According to r2SCAN, yttrium silver silicide (Y3Ag4Si4) (No. 71) has a share of sunlight that a flat surface absorbs of 51 %, a plasmonic quality −ε1/ε2 at 300 nm of 0.17, a reflectance at 300 nm of 47 %, a transmittance of daylight through a film 10 nm thick of 24 % and a contrast of the reflectance between polarisations at 300 nm of 3 points.
At the r2SCAN level, calcium platinum phosphide (CaPtP) (No. 187) shows a share of sunlight that a flat surface absorbs of 46 %, a plasmonic quality −ε1/ε2 at 800 nm of 0.54, a reflectance at 800 nm of 56 %, a transmittance of daylight through a film 10 nm thick of 58 %, a contrast of the reflectance between polarisations at 800 nm of 54 points and a ratio of the second-greatest to the greatest of the three principal plasma energies of 1.
According to r2SCAN, MoSi2-type Ti2Pd (No. 139) has a share of sunlight that a flat surface absorbs of 39 %, a plasmonic quality −ε1/ε2 at 633 nm of 0.20, a reflectance at 633 nm of 62 %, a transmittance of daylight through a film 10 nm thick of 19 %, a contrast of the reflectance between polarisations at 633 nm of 16 points and a ratio of the second-greatest to the greatest of the three principal plasma energies of 1.
According to r²SCAN+rVV10, palladium bismuth telluride (Pd2BiTe) (No. 187) has a share of sunlight that a flat surface absorbs of 30 %, a plasmonic quality −ε1/ε2 at 633 nm of 0.82 and a reflectance at 633 nm of 70 %.
At the r2SCAN level, strontium aluminum silicide (SrAlSi) (No. 187) shows a share of sunlight that a flat surface absorbs of 58 %, a plasmonic quality −ε1/ε2 at 633 nm of 0.00, a reflectance at 633 nm of 31 % and a transmittance of daylight through a film 10 nm thick of 42 %.
According to PBEsol, niobium ruthenium boride (NbRuB3) (No. 63) (wavelength: 450, thickness: 10) has a share of sunlight that a flat surface absorbs of 41 %, a transmittance of daylight through a film 10 nm thick of 17 %, a width of the hyperbolic range of photon energy of 0.00 eV and a contrast of the reflectance between polarisations at 450 nm of 9 points.
According to r2SCAN, tantalum tungsten boride (TaWB3) (No. 63) has a share of sunlight that a flat surface absorbs of 31 %, a plasmonic quality −ε1/ε2 at 450 nm of 0.49, a reflectance at 450 nm of 59 % and a contrast of the reflectance between polarisations at 450 nm of 6 points.
At the r2SCAN level, yttrium cobalt boride (YCo2B2) (No. 139) shows a share of sunlight that a flat surface absorbs of 48 %, a transmittance of daylight through a film 200 nm thick of 0.0 % and a ratio of the second-greatest to the greatest of the three principal plasma energies of 0.77.
According to r2SCAN, NiSb2 (Pa-3) has a share of sunlight that a flat surface absorbs of 36 %, a plasmonic quality −ε1/ε2 at 633 nm of 0.05, a reflectance at 633 nm of 66 %, a transmittance of daylight through a film 10 nm thick of 11 %, a contrast of the reflectance between polarisations at 633 nm of 0 points and a mean ε2 of the transitions between bands from 800 to 2500 nm of 44.8.
At the r2SCAN level, barium beryllium silicide (BaBe2Si2) (No. 139) shows a share of sunlight that a flat surface absorbs of 54 %, a plasmonic quality −ε1/ε2 at 633 nm of 0.00, a reflectance at 633 nm of 41 %, a transmittance of daylight through a film 10 nm thick of 29 %, a contrast of the reflectance between polarisations at 633 nm of 3 points and a ratio of the second-greatest to the greatest of the three principal plasma energies of 1.
At the r2SCAN level, yttrium platinum boride (YPt2B) (No. 180) shows a share of sunlight that a flat surface absorbs of 47 %, a plasmonic quality −ε1/ε2 at 633 nm of 0.00, a reflectance at 633 nm of 51 % and a transmittance of daylight through a film 10 nm thick of 26 %.
According to r2SCAN, Ni2SbTe2 (P63/mmc) has a share of sunlight that a flat surface absorbs of 44 %, a plasmonic quality −ε1/ε2 at 350 nm of 0.30, a reflectance at 350 nm of 49 %, a transmittance of daylight through a film 10 nm thick of 22 %, a contrast of the reflectance between polarisations at 350 nm of 3 points and a ratio of the second-greatest to the greatest of the three principal plasma energies of 1.
According to r²SCAN+D4, ThSbTe (P4/nmm) has a share of sunlight that a flat surface absorbs of 55 % and a contrast of the reflectance between polarisations at 1064 nm of 33 points.
At the r2SCAN level, lutetium platinum phosphide (LuPtP) (No. 187) shows a share of sunlight that a flat surface absorbs of 52 %, a plasmonic quality −ε1/ε2 at 633 nm of 0.00, a reflectance at 633 nm of 46 %, a transmittance of daylight through a film 10 nm thick of 35 % and a contrast of the reflectance between polarisations at 633 nm of 15 points.
According to r2SCAN, intermetallic CaMgAl4 (No. 216) has a share of sunlight that a flat surface absorbs of 25 %, a plasmonic quality −ε1/ε2 at 633 nm of 0.36, a reflectance at 633 nm of 64 %, a transmittance of daylight through a film 10 nm thick of 15 %, a contrast of the reflectance between polarisations at 633 nm of 0 points and a ratio of the second-greatest to the greatest of the three principal plasma energies of 1.
At the r2SCAN level, intermetallic CaZnIn (No. 194) shows a share of sunlight that a flat surface absorbs of 36 %, a plasmonic quality −ε1/ε2 at 633 nm of 0.56, a reflectance at 633 nm of 68 %, a transmittance of daylight through a film 10 nm thick of 31 %, a contrast of the reflectance between polarisations at 633 nm of 5 points and a mean ε2 of the transitions between bands from 800 to 2500 nm of 16.2.
At the r2SCAN level, calcium aluminum boride (CaAlB4) (No. 191) shows a share of sunlight that a flat surface absorbs of 52 %, a plasmonic quality −ε1/ε2 at 800 nm of 0.33, a reflectance at 800 nm of 53 %, a transmittance of daylight through a film 10 nm thick of 54 % and a contrast of the reflectance between polarisations at 800 nm of 5 points.
According to r²SCAN+rVV10, ReIn3P2 (P-6m2) has a share of sunlight that a flat surface absorbs of 31 %, a plasmonic quality −ε1/ε2 at 633 nm of 0.40 and a reflectance at 633 nm of 68 %.
At the r²SCAN+rVV10 level, lithium thallium nitride (Li3TlN) (No. 156) shows a share of sunlight that a flat surface absorbs of 44 %, a plasmonic quality −ε1/ε2 at 1550 nm of 0.00, a reflectance at 1550 nm of 39 % and a contrast of the reflectance between polarisations at 1550 nm of 10 points.
At the r²SCAN+rVV10 level, barium platinum zinc arsenide (Ba3Pt2Zn2As4) (No. 164) shows a share of sunlight that a flat surface absorbs of 60 %.
At the r²SCAN+rVV10 level, intermetallic Li2Mg2Pt (No. 166) shows a share of sunlight that a flat surface absorbs of 26 %.
At the r²SCAN+rVV10 level, intermetallic MgZrRu2 (No. 225) shows a share of sunlight that a flat surface absorbs of 36 %, a plasmonic quality −ε1/ε2 at 633 nm of 0.38, a reflectance at 633 nm of 44 %, a transmittance of daylight through a film 10 nm thick of 44 %, a contrast of the reflectance between polarisations at 633 nm of 0 points and a mean ε2 of the transitions between bands from 800 to 2500 nm of 60.0.
At the r2SCAN level, tantalum rhodium phosphide (TaRhP) (No. 62) shows a share of sunlight that a flat surface absorbs of 48 %, a plasmonic quality −ε1/ε2 at 633 nm of 0.00, a reflectance at 633 nm of 53 %, a transmittance of daylight through a film 10 nm thick of 20 % and a contrast of the reflectance between polarisations at 633 nm of 5 points.
According to r²SCAN+rVV10, Ag3O (P-31m) has a share of sunlight that a flat surface absorbs of 60 %, a plasmonic quality −ε1/ε2 at 633 nm of 0.00, a reflectance at 633 nm of 39 % and a contrast of the reflectance between polarisations at 633 nm of 4 points.
According to r2SCAN, scandium nickel silicide (ScNi2Si2) (No. 139) has a share of sunlight that a flat surface absorbs of 42 %, a plasmonic quality −ε1/ε2 at 633 nm of 0.09, a reflectance at 633 nm of 48 %, a contrast of the reflectance between polarisations at 633 nm of 11 points and a ratio of the second-greatest to the greatest of the three principal plasma energies of 0.72.
At the r2SCAN level, intermetallic YNiAl (No. 189) shows a share of sunlight that a flat surface absorbs of 41 %, a plasmonic quality −ε1/ε2 at 633 nm of 0.00, a reflectance at 633 nm of 52 %, a transmittance of daylight through a film 10 nm thick of 22 %, a contrast of the reflectance between polarisations at 633 nm of 8 points and a mean ε2 of the transitions between bands from 800 to 2500 nm of 28.8.
According to r2SCAN, Nb2Se (P4/nmm) has a share of sunlight that a flat surface absorbs of 45 %, a transmittance of daylight through a film 200 nm thick of 0.0 %, a reflectance at 633 nm of 53 %, a plasmonic quality −ε1/ε2 at 633 nm of 0.00 and a contrast of the reflectance between polarisations at 633 nm of 6 points.
According to r2SCAN, barium rhodium silicide (BaRhSi3) (No. 107) has a share of sunlight that a flat surface absorbs of 39 %, a plasmonic quality −ε1/ε2 at 633 nm of 0.60, a reflectance at 633 nm of 59 %, a transmittance of daylight through a film 10 nm thick of 38 %, a contrast of the reflectance between polarisations at 633 nm of 31 points and a mean ε2 of the transitions between bands from 800 to 2500 nm of 50.5.
According to r2SCAN, intermetallic Sc2PdAu (No. 225) has a share of sunlight that a flat surface absorbs of 38 %, a plasmonic quality −ε1/ε2 at 633 nm of 0.90, a reflectance at 633 nm of 57 %, a transmittance of daylight through a film 10 nm thick of 65 %, a contrast of the reflectance between polarisations at 633 nm of 0 points and a ratio of the second-greatest to the greatest of the three principal plasma energies of 1.
At the r2SCAN level, intermetallic Sc2TiPt3 (No. 71) shows a share of sunlight that a flat surface absorbs of 45 %, a plasmonic quality −ε1/ε2 at 633 nm of 0.00, a reflectance at 633 nm of 51 %, a transmittance of daylight through a film 10 nm thick of 24 %, a contrast of the reflectance between polarisations at 633 nm of 10 points and a ratio of the second-greatest to the greatest of the three principal plasma energies of 0.67.
According to r2SCAN, PuB6 (Pm-3m) has a share of sunlight that a flat surface absorbs of 59 %, a plasmonic quality −ε1/ε2 at 555 nm of 0.00, a reflectance at 555 nm of 31 %, a transmittance of daylight through a film 10 nm thick of 48 %, a contrast of the reflectance between polarisations at 555 nm of 4 points and a ratio of the second-greatest to the greatest of the three principal plasma energies of 1.
At the r2SCAN level, C15b MgCu4Sn shows a share of sunlight that a flat surface absorbs of 33 %, a plasmonic quality −ε1/ε2 at 555 nm of 0.77, a reflectance at 555 nm of 73 %, a transmittance of daylight through a film 10 nm thick of 14 %, a contrast of the reflectance between polarisations at 555 nm of 0 points and a ratio of the second-greatest to the greatest of the three principal plasma energies of 1.